At the r2SCAN+rVV10 level, Cl1 Lu1 S1 in Pbcn, #60 shows a density of 4.61 g/cm³ and a cohesive energy of 5.43 eV/atom.
According to at 1064 nm, r2SCAN carried to HSE06's gap by Miller's rule, C1 F1 Hg1 K1 O3 in P-6, #174 (wavelength: 1064) has a largest phase-matched effective d at 1064 nm of 5.29 pm/V, a phase-matched d²/n³ at 1064 nm of 5.83 pm²/V², a powder's d at 1064 nm of 4.48 pm/V and a largest d for like polarisations at 1064 nm of 6.49 pm/V.
According to r2SCAN+rVV10, Cs1 Hf2 Li1 S5 in Cmcm, #63 has an energy of formation of -1.76 eV per atom.
According to HSE06, CH3NH3SnCl3 in Pm, #6 has a computed least direct gap of 2.78 eV.
At the r2SCAN level, Ca1 H6 Rb1 Rh1 in R3m, #160 shows a density of 2.94 g/cm³, an energy above competing phases of 20 meV/atom and a cohesive energy of 2.97 eV/atom.
According to r2SCAN, Ge1 Li1 Mg1 Ni1 in F-43m, #216 has an energy of formation of -0.32 eV per atom.
At the HSE06 level, Bi4 O9 Y2 in C222, #21 shows a net moment of 0.00 μB per atom.
Experiment gives YS (Fm-3m) a bulk modulus of 96.95 GPa. At the PBEsol, Reuss's bound at 300 K level, rock-salt YS in Fm-3m shows a Reuss bulk modulus at 300 K by PBEsol of 99 GPa.